Calculated properties

- initially bare monoclinic HfO2(-111), then modified (O replaced by S: 5.3 per nm²), recoil ejection of HfS3 from the surface, kick along the outward normal to the group HfS3 as a whole with ligands that it shared with its neighbours, which has 3 Hf-O and 5 S-Hf bonds to the surface and whose Hf lies 1.44 Å below the highest atom, 1.31 nm² cell at 0 K, one trajectory after a recoil of 17.5 eV, the departing fragment being the kicked atoms with any ligands that hung on them, less any that have broken away: r2SCAN molecular dynamics height gained by the departing fragment at t = 15.54 fs 0.53 Å, height gained by the departing fragment at t = 34.06 fs 1.07 Å, height gained by the departing fragment at t = 53.74 fs 1.54 Å, height gained by the departing fragment at t = 77.72 fs 2.01 Å, height gained by the departing fragment at t = 107.72 fs 2.53 Å, height gained by the departing fragment at t = 137.72 fs 3.02 Å